Computed values

Formula & Space group & Theory & Spacing between the uppermost valence band and the next one of like spin [eV] \\
\hline
HfPd2F8 & C2/m & r2SCAN meta-GGA & 0.01 \\
NpSrTl2S4 & P2/m & r²SCAN+rVV10 & 0.36 \\